Calculated properties

Crystal & Symmetry & System & Functional & Remark & Result \\
\hline
Li$_{2}$IrSi$_{3}$ & P6$_{3}$/mmc & neutral N$_\text{i}$ center, 36 atoms per supercell & MS-PBEl & - & N(E) within ~0.4 eV of E$_{F}$ 0.260 states/eV per atom \\
Pt$_{7}$Cu & Fm-3m & Au$_\text{Pt}$ center (next to 12 Pt), 1 out of 28 & r2SCAN+rVV10 & - & N(E) within ~0.4 eV of E$_{F}$ 1.076 states/eV per atom \\
BaPd$_{4}$B & Pnma & neutral Va$_\text{B}$ center, 24 atoms per supercell & DFT-r2SCAN & - & N(E) within ~0.4 eV of E$_{F}$ 0.310 states/eV per atom \\
CaLa$_{2}$Si$_{2}$ & P4/mbm & Ga$_\text{Si}$ center, 1 out of 12 & DFT-PBEsol & - & N(E) within ~0.4 eV of E$_{F}$ 0.658 states/eV per atom \\
Y$_{2}$HfN$_{3}$ & I4/mmm & Bi$_\text{Y}$ center, 1 out of 10 & r2SCAN+D3(BJ)-ATM+SOC & - & N(E) within ~0.4 eV of E$_{F}$ 0.179 states/eV per atom \\
CoNi$_{2}$Ga$_{6}$ & P-3m1 & Li$_\text{Ni}$ center, 1 out of 8 & r2SCAN+rVV10 & - & N(E) within ~0.4 eV of E$_{F}$ 0.482 states/eV per atom \\
HfWN & P3m1 & neutral Va$_\text{Hf}$ center, 27 atoms per supercell & DFT-HSE06 & - & N(E) within ~0.4 eV of E$_{F}$ 0.312 states/eV per atom \\
Ba3Sr3AgZn2 & P31m & neutral B interstitial, 27-atom cell & TASK & - & N(E) within ~0.4 eV of E$_{F}$ 0.953 states/eV per atom \\
Y4ScSe7 & Cm & neutral Sc-on-Y antisite (site 3 of 4), 36-atom cell & vdW-DF2 & - & N(E) within ~0.4 eV of E$_{F}$ 0.308 states/eV per atom \\
Zr$_{3}$SiN & Cmcm & - & DFT-HSE06 & - & N(E) within ~0.4 eV of E$_{F}$ 0.361 states/eV per atom \\
Au$_{8}$Cu$_{4}$Bi & C2/m & Cd$_\text{Au}$ center (14-fold site), 1 out of 16 & DFT (LDA) & - & N(E) within ~0.4 eV of E$_{F}$ 0.352 states/eV per atom \\
NbAu$_{2}$Ag & Cm & neutral Au$_\text{i}$ center, 36 atoms per supercell & DFT-PBEsol & - & N(E) within ~0.4 eV of E$_{F}$ 0.490 states/eV per atom \\
A15 Nb$_{3}$Te & - & In$_\text{Nb}$ center, 1 out of 24 & optB88-vdW & - & N(E) within ~0.4 eV of E$_{F}$ 0.623 states/eV per atom \\
Ba$_{5}$V$_{5}$O$_{14}$ & P-3m1 & Br$_\text{O}$ center (2-fold site), 1 out of 14 & optB88-vdW & doubtful & N(E) within ~0.4 eV of E$_{F}$ 0.579 states/eV per atom; spin polarization ratio near the Fermi energy -3.58 %; total spin moment per cell 0.783 Bohr magnetons; highest spin moment of any atom 1.401 Bohr magnetons \\
Nb$_{2}$MnFe$_{2}$Al & Cmcm & - & rev-vdW-DF2 & - & N(E) within ~0.4 eV of E$_{F}$ 0.956 states/eV per atom; spin polarization ratio near the Fermi energy 25.02 %; highest spin moment of any atom 1.503 Bohr magnetons \\
IrCo$_{3}$Ag$_{3}$Cu & P-4m2 & Zn$_\text{Ir}$ center, 1 out of 4 & DFT-r2SCAN & - & N(E) within ~0.4 eV of E$_{F}$ 0.640 states/eV per atom; spin polarization ratio near the Fermi energy -60.52 %; total spin moment per cell 25.74 Bohr magnetons; highest spin moment of any atom 2.070 Bohr magnetons \\
Nb$_{4}$WSi$_{3}$ & I4/mcm & - & r2SCAN+SOC & - & N(E) within ~0.4 eV of E$_{F}$ 0.534 states/eV per atom \\
TaS$_{2}$ (tantalum disulphide) & R-3m & - & HSE06+D3(BJ) & - & N(E) within ~0.4 eV of E$_{F}$ 0.350 states/eV per atom \\
TiHf$_{4}$NbC$_{6}$ & P3m1 & neutral Nb$_\text{Ti}$ center, 48 atoms per supercell & TASK & - & N(E) within ~0.4 eV of E$_{F}$ 0.167 states/eV per atom \\
TaW$_{4}$S$_{8}$Se$_{2}$ & P1 & - & DFT (LDA) & doubtful: the average over energy may be far from the value at the Fermi level itself, and can even change the other way & N(E) within ~0.4 eV of E$_{F}$ 0.246 states/eV per atom \\
Fe$_{8}$Pt & I4/mmm & - & DFT-r2SCAN & - & N(E) within ~0.4 eV of E$_{F}$ 0.539 states/eV per atom; spin polarization ratio near the Fermi energy -54.13 %; highest spin moment of any atom 2.914 Bohr magnetons \\
Ti$_{2}$NbSi$_{2}$ & P4/mbm & neutral Nb$_\text{Ti}$ center, 30 atoms per supercell & DFT-PBEsol & - & N(E) within ~0.4 eV of E$_{F}$ 0.473 states/eV per atom \\
IrCu2Al3 & P4/mmm & neutral Cu vacancy, 24-atom cell & DFT-HSE06 & - & N(E) within ~0.4 eV of E$_{F}$ 0.253 states/eV per atom \\
LaRh2 & P63/mmc & - & r2SCAN+SOC & - & N(E) within ~0.4 eV of E$_{F}$ 0.690 states/eV per atom \\
Mo$_{2}$CSi & P-6m2 & neutral H$_\text{i}$ center, 36 atoms per supercell & DFT-r2SCAN & - & N(E) within ~0.4 eV of E$_{F}$ 0.409 states/eV per atom \\
HfNb$_{2}$WN$_{4}$ & P-6m2 & - & DFT-HSE06 & - & N(E) within ~0.4 eV of E$_{F}$ 0.290 states/eV per atom \\
Sr$_{3}$Ag$_{2}$Zn$_{2}$P$_{4}$ & P-3m1 & - & vdW-DF-C09 & - & N(E) within ~0.4 eV of E$_{F}$ 0.093 states/eV per atom \\
Ag$_{2}$Cu$_{7}$Al$_{3}$ & Imm2 & neutral Va$_\text{Al}$ center (next to 2 Ag and 10 Cu), 36 atoms per supercell & DFT-HSE06 & - & N(E) within ~0.4 eV of E$_{F}$ 0.239 states/eV per atom \\
Ag6Zn6Sn & C2/m & - & DFT (LDA) & - & N(E) within ~0.4 eV of E$_{F}$ 0.266 states/eV per atom \\
Ca$_{2}$AgAl$_{7}$ & P4mm & neutral Al$_\text{Ag}$ center, 40 atoms per supercell & DFT-HSE06 & - & N(E) within ~0.4 eV of E$_{F}$ 0.204 states/eV per atom \\
CrIr3 & Pm-3m & - & DFT-r2SCAN & - & N(E) within ~0.4 eV of E$_{F}$ 0.688 states/eV per atom; spin polarization ratio near the Fermi energy 36.16 %; highest spin moment of any atom 2.389 Bohr magnetons \\
Sc4Ru2NiGa & R-3m & - & DFT-HSE06 & - & N(E) within ~0.4 eV of E$_{F}$ 0.379 states/eV per atom \\